Compound, Symmetry, Case, Method, Remark, Result
decomposition of adsorbed Ru(CH3)(CO)2 to adsorbed Ru(CO)2 and adsorbed CH3 on the Ru(0001) surface, -, -, optB88-vdW//rev-vdW-DF2, this method puts whole depositions too far uphill, ΔEr (each adsorbed species calculated separately) -0.28 eV
(104)[010] symmetric tilt grain boundary in C11b WSi2, -, -, r²SCAN, not checked against measurements, GB energy 1.869 J/m2; area-normalized excess volume 0.22 Å
interstitial O in amorphous In-Ga-Zn oxide (In:Ga:Zn = 2:1:1), -, "at a site where it rests at charge 0 as a peroxide ion, with O bonded to Ga at 2.09 Å, In at 2.29 Å, and O bonded to In at 2.18 Å, In at 2.19 Å", HSE06 (relaxed in HSE06), "a learned potential made the glass; not checked against measurements, and a related check on crystals missed; one site in one model", (0/-1) thermodynamic transition level below the conduction band edge 0.55 eV; (-1/-2) thermodynamic transition level below the conduction band edge 1.08 eV; (0/-2) thermodynamic transition level above the valence band edge 1.58 eV; (0/-1) thermodynamic transition level above the valence band edge 1.84 eV; (-1/-2) thermodynamic transition level above the valence band edge 1.31 eV
the gas-phase dissociation BMe2Et⁺ → BMe2 + C2H5⁺, -, -, ωB97M-V//ωB97X-D3(BJ), not checked against measurements, dissociation energy (T = 0 K) 3.00 eV
"hydrogenated amorphous silicon carbonitride (a-SiCN:H, 21 at.% H, Si46N32C26H28 cell)", -, "one Ne atom, at the bottleneck of one simulation cell, in a ring of 6 Si, 3 C and 3 N atoms, centered 1.47 Å from the nearest atom of the unperturbed glass, shortest contact Ne–H 1.87 Å", r2SCAN+rVV10, not checked against measurements; the glass is a bond-switching model, "activation energy for permeation, from the gas phase to the top of the easiest path through the glass 1.93 eV; overall diffusion barrier along the optimal minimum-energy path (MEP) through the glass, referenced to the lowest-energy site 2.04 eV; zero-point energy correction to the permeation barrier 0.04 eV"
H-terminated 4H-SiC(0001) (one H per surface Si atom), -, "etch step (*C)2SiH2 + H(g) → (*C)SiH3 + *C• (H• breaking the Si-C back bond, from the Si side; once the site has reacted with 1 H2), 0.98 nm² slab model", transition-state theory on RPBE//r2SCAN+rVV10, r2SCAN+rVV10 missed its lab check on barriers; a lower path may exist; on the hexagonally stacked one of this polytype's two terraces; semilocal DFT tends to lower or remove radicals' barriers, log10(r/s⁻¹) for barrier crossing per vacant site from the gas at 1 Torr and 25 °C 1.0; log10(r/s⁻¹) for barrier crossing per vacant site from the gas at 1 Torr and 250 °C 2.8; log10(r/s⁻¹) for barrier crossing per vacant site from the gas at 1 Torr and 600 °C 3.9
organosilicate glass (SiCOH) with CH3/Si = 1 (Si22C22O33H66 model), -, "reaction Si-CH3 + H2 → Si-H + CH4 of one molecule with one Si-CH3 bond, lowest obtained in a survey of bonds of the same type", rev-vdW-DF2 on r2SCAN+rVV10 geometries, "barely checked against measurements; the glass is a bond-switching model; probably about 0.2 eV too low, to judge by coupled cluster on molecules", reaction barrier measured from the free molecule and the empty glass 2.75 eV
fcc Cu(001) / bcc W(001) junction, -, "written bottom/top, 8:5 surface unit cells matched, mismatch strain up to 0.5%, each crystal twisted by 18° from the previous one (close-packed rows)", r²SCAN, an idealized interface, interlayer spacing at the Cu (bottom)/W (top) interface 0.53 Å; closest Cu–W contact between the copper below and the tungsten above 2.52 Å
the reaction Al(CH3)2ClF* → Al(CH3)ClF* + CH3* on Al/Ir-terminated IrAl(110), -, -, rev-vdW-DF2, "the saddle has no imaginary mode on a rigid slab; the barrier may be too low, as DFT didn't follow the whole path", "transition-state Al–C bond length for the bond being broken 2.69 Å; q_ads(TS), net Bader charge 0.11 e; zero-point vibrational energy correction to the forward reaction barrier -0.02 eV"
interstitial H near the interface of Si3N4 on Si(001), -, "1.6 Å into the Si from interface 2, bonded to 2 Si at charge +1, bonded to 1 Si at charge -1", TASK, one site in one model; shallow levels aren't counted, stable charge state at the Si VBM 1 e; stable defect charge at the n-type limit of the Si gap (EF = E_CBM) -1 e
the reaction CHNH2* → CNH2* + H* on Al-terminated Al3Ti(110), -, -, RPBE//rev-vdW-DF2, not checked against measurements, ΔEr (each adsorbed species calculated separately) 0.31 eV
H-terminated Si(001)-(2×1) with one Sn atom in the nearest equivalent surface site not bonded to the reaction site, -, "reaction H* + H* → H2(g) (recombinative desorption) at neighbouring atoms of two dimers in one row (Si-H and Si-H), lateral cell area of 2.36 nm²", RPBE//r2SCAN+rVV10, r2SCAN+rVV10 missed its lab check on barriers, "activation energy Ea 2.12 eV; activation energy of the reverse reaction starting from the adsorbed products 0.01 eV; overall barrier height, largest energy difference between any state and a later, higher one, counting desorption 2.12 eV"
first intermediate in the H3PO4-assisted hydrolysis of the Si-N bond of the silicon nitride cluster model Si(NH2)2F-NH2 in aqueous solution, -, "3 further explicit waters, etchant at 1 mol/L, associative path; at this point: adduct", B3LYP-D4/C-PCM, -, r(Si–N_leaving) 1.964 Å; Si-O bond length (entering group) 1.757 Å; angle between the newly formed bond and the leaving-group bond 87 deg
A-La2O3, -, "N(O) defect, charge 0, spin 1/2, on the O site with 6 La at a mean 2.73 Å, about D3d symmetry, nucleus: O with 4 La at 2.35 to 2.44 Å, 5.05 Å from the atom with the most spin, mean of 6 alike", r2SCAN on HSE06 geometries, -, ¹⁷O nuclear quadrupole coupling e²Qq/h -0.46 MHz; Voronoi atomic spin population ρ 0.006 electrons
beta-Ga2O3, C2/m, "Li migration by the interstitial mechanism, path: the lowest for long-range travel along one line, charge +1", r²SCAN, not checked against measurements, "Em(ΔV/V0 = -1.5%, hydrostatic strain) 0.373 eV; Em(ΔV/V0 = +1.5%, hydrostatic strain) 0.344 eV; Em at -2% biaxial (001) in-plane strain 0.426 eV; Em at +2% biaxial (001) in-plane strain 0.291 eV; migration energy at -1% strain under uniaxial stress along [100] 0.377 eV; migration energy at +1% strain under uniaxial stress along [100] 0.342 eV"
Sc-doped rocksalt GaN with 25% of the cation sites substituted, -, "cell and ions relaxed to zero stress, single Ga36Sc12N48 SQS cell", r²SCAN, the same calculation in r2SCAN+rVV10 missed its lab check, energy relative to the wurtzite phase 512.4 meV per formula unit
the gas-phase dissociative ionization e⁻ + GeH3(NH2) → GeH3⁺ + NH2 + 2 e⁻, -, -, ωB97M-V//ωB97X-D3(BJ), not checked against measurements, thermodynamic threshold (T = 0 K) 11.42 eV
TiN, Fm-3m, fully relaxed (001)[110] shear deformation, r²SCAN, -, elastic strain energy per atom at a shear strain of 1.4% 1.1 meV atom⁻¹; elastic strain energy per atom at a shear strain of 3.5% 6.6 meV atom⁻¹; elastic strain energy per atom at a shear strain of 7% 26.2 meV atom⁻¹; elastic strain energy per atom at a shear strain of 10.5% 58.4 meV atom⁻¹; elastic strain energy per atom at a shear strain of 14% 103.1 meV atom⁻¹; elastic strain energy per atom at a shear strain of 17.5% 159.4 meV atom⁻¹
a-Si3N4 surface bearing 4.3 NH2 groups and 4.3 NH groups per nm², -, "reaction N-H* + MoO2Cl2 → N-MoO2Cl* + HCl at a full inhibitor layer of butanoic acid (bound by nPrCOOH + NH2* → C4H7O2* + NH3; 4.3 per nm²), surface cell area 1.16 nm², p = 10 Pa", transition-state theory on r2SCAN+rVV10, not checked against measurements; its edge-sharing tetrahedra may be unusually reactive; one patch of a glass that a learned potential made; the slab has a lower form; with estimated vibrations, "log10 of the net rate per site in s⁻¹ at 250 °C, for this reaction in the absence of competing ones -5.1; log10 of the net rate per site in s⁻¹ at 400 °C, for this reaction in the absence of competing ones -4.1; log10 of the net rate per site in s⁻¹ at 550 °C, for this reaction in the absence of competing ones -3.4"
zinc-blende InSb, F-43m, "Cr(i) defect, best-case growth conditions for incorporation, μ_Cr = 0 eV with the elemental standard state as zero", r2SCAN+rVV10 with HSE06 band edges, an unsure finite-size correction; a lower state may be missing; the defect may not keep this charge in a larger cell; not checked against measurements, formation energy at the VBM for charge state +3 1.74 eV; formation energy at the VBM for charge state +2 1.09 eV
"NH3 on dried a-SiO2, free OH density 1.4 × 10¹⁴ cm⁻², with strained, exposed Si", -, "not dissociated, surface concentration 0.69E14 cm-2", r2SCAN+rVV10, "one small patch, and a learned potential made the glass; the surface is metastable, as it has a lower form", sum of the net atomic Bader charges over the adsorbate 0.07 e; VL shift upon adsorption -1.07 eV
gas-phase dissociation Sr(allyl)2 → Sr(allyl) + allyl, -, -, r2SCAN-D4//ωB97X-D3(BJ), not checked against measurements, BDE(0 K) 2.27 eV
boron substituting for a single silicon atom 3.5 Å beneath the nickel-terminated (100) surface of delta-Ni2Si, -, c > a > b cell setting, rev-vdW-DF2, this method missed its lab check on pure metals; the clean slab may be magnetic, "substitution energy of B for Si (B referenced to gas-phase BH3 minus 3/2 H2, Si to solid Si) 0.16 eV"
BN, F-43m, "tensile axis ∥ [100], all other σij = 0", r²SCAN, past the first instability in r2SCAN, true tensile stress at 42.5% strain 189.8 GPa; true tensile stress at 45% strain 189.8 GPa; true tensile stress at 47.5% strain 188.6 GPa; true tensile stress at 50% strain 186.3 GPa; true tensile stress at 52.5% strain 182.3 GPa